Q: What does r2SCAN with HSE06 band edges give for interstitial As in chalcopyrite ZnGeAs2 (space group I-42d) (in the growth that favours it most)?
A: The formation energy with Fermi level in mid gap is 3.21 eV.

Task: estimate the r2SCAN+rVV10 with HSE06 band edges result for the point defect V(Se) in Ag1 Al1 Mg2 Se4 (space group No. 121) (in the growth limit that most favours this defect).
Answer: formation energy with Fermi level in mid gap 2.81 eV

Q: What does r2SCAN+rVV10 with HSE06 band edges give for Si on Te's site in Cu2SiTe3 (space group Cc) (site 4a at 0.38 0.08 0.13, in the growth that favours it most) (remark: further charges may be stable)?
A: The formation energy with Fermi level in mid gap is 0.89 eV.

Task: estimate the r2SCAN+rVV10 with HSE06 band edges result for the point defect As(i) in As1 Sb1 Se3 (space group No. 62) (in the growth limit that most favours this defect) (remark: further charges may be stable).
Answer: formation energy with Fermi level in mid gap 1.03 eV

Task: estimate the r2SCAN+rVV10 with HSE06 band edges result for the point defect Zr(Ac) in Ac2 Cs2 Se6 Zr1 (space group No. 12) (in the growth limit that most favours this defect) (remark: further charges may be stable).
Answer: formation energy with Fermi level in mid gap -0.30 eV

Task: estimate the r2SCAN+rVV10 with HSE06 band edges result for the point defect S(i) in S2 Sr3 Te1 (space group No. 71) (in the growth limit that most favours this defect).
Answer: formation energy with Fermi level in mid gap 1.67 eV

Task: estimate the r2SCAN+rVV10 with HSE06 band edges result for O on S's site in HfS3 (space group Cmcm) (site 4c at 0 0.72 0.25, in the growth that favours it most).
Answer: formation energy with Fermi level in mid gap 1.33 eV

Q: What does r2SCAN with HSE06 band edges give for the point defect Li(Ca) in cotunnite-type CaH2 (space group No. 62) (in the growth limit that most favours this defect)?
A: The formation energy with Fermi level in mid gap is 1.80 eV.

Task: estimate the r2SCAN with HSE06 band edges result for the point defect N(Se) in Mg3 S2 Se1 (space group No. 71) (in the growth limit that most favours this defect) (remark: further charges may be stable).
Answer: formation energy with Fermi level in mid gap 1.26 eV

Q: What does r2SCAN+rVV10 with HSE06 band edges give for Pb on Tl's site in LiTlS (space group P4/nmm) (in the growth that favours it most)?
A: The formation energy with Fermi level in mid gap is 0.02 eV.

Q: What does r2SCAN with HSE06 band edges give for the point defect O(i) in rooseveltite (BiAsO4) (in the growth limit that most favours this defect) (remark: further charges may be stable)?
A: The formation energy with Fermi level in mid gap is 2.12 eV.

Q: What does r2SCAN with HSE06 band edges give for the point defect Fe(Ta) in O25 Ta9 V1 (space group No. 82) (8g position, fractional coordinates 0.12, 0.68, 1.0, growth environment where the defect forms most readily) (remark: further charges may be stable)?
A: The formation energy with Fermi level in mid gap is 1.73 eV.